First-principles data

## N4Si2W (No. 194), H_i center
r2SCAN+rVV10, against HSE06's band edges results
remark: relaxed again to a c axis 7% shorter than its try's
formation energy of H_i⁺ at the VBM: 0.79 eV

## Be8Cd7PbTe16 (No. 81), H_i center
r2SCAN+rVV10, against HSE06's band edges results
formation energy of H_i⁺ at the VBM: 1.80 eV

## ordered HgSn0.5Si0.5P2 (No. 82), H_i center
r2SCAN, against HSE06's band edges results
formation energy of H_i⁺ at the VBM: 0.45 eV

## Cu3N (No. 221), H_i center
r2SCAN, against HSE06's band edges results
formation energy of H_i⁺ at the VBM: 1.79 eV